Calculated properties

interstitial oxygen near the interface between amorphous Al2O3 and the underlying amorphous InGa3Zn2O8, d = 0.8 Å into a-InGa3Zn2O8 (interface 1), coordination 1 O + 1 Zn for charge +1 and 1 Al + 1 Ga + 1 Zn for charge -2 / HSE06 hybrid DFT (remark: one site in one model; a metastable level; includes a wider rearrangement of the stack; the defect moves or rebonds away from this site; not converged with the cell's size; its depth differs with its charge; this method missed its lab check; includes rebonding) / E − E_V of amorphous InGa3Zn2O8 for the vertical -1 → -2 transition: 3.49 eV / E_rel (q: -1 → -2, after the vertical transition): 2.04 eV / E − E_V of amorphous InGa3Zn2O8 for the vertical -2 → -1 transition: 0.29 eV / E_rel (q: -2 → -1, after the vertical transition): 1.16 eV / mass-weighted structural difference between the equilibrium geometries in charge states -1 and -2: 10.4 amu^½ Å